DFT-HSE06 predicts that RbLiCdSe2 (I-4m2) has a calculated smallest valence-to-conduction band separation at the same k-point of 2.47 eV and a calculated band-gap energy (incl. SOC) of 2.39 eV.